First-principles data

When Fe7 Mn6 (I4/mmm) is calculated with DFT (r2SCAN), the plasma frequency anisotropy ωp,mid/ωp,max along the principal axes is 1, the flat-surface solar absorptance is 38 %, the T_vis (daylight, 10 nm thick film) is 19 %, the localised surface plasmon Q factor (−ε1/ε2) for 633 nm light is 0.11, the R(633 nm) is 59 % and the polarised reflectance contrast ΔR at 633 nm is 0 points.
When the (100) facet of half-Heusler TiNiSn (F-43m) (no spin) is calculated with r2SCAN+rVV10, the surface formation energy is 2.3 J/m2.
When Al2 Co2 Si1 (P-3m1) is calculated with DFT (r2SCAN), the atomic volume is 13 Å³ per atom.
When Al1 Ca2 Ru2 (Immm) is calculated with DFT (r2SCAN), the shear modulus G is 38 GPa and the E is 99 GPa.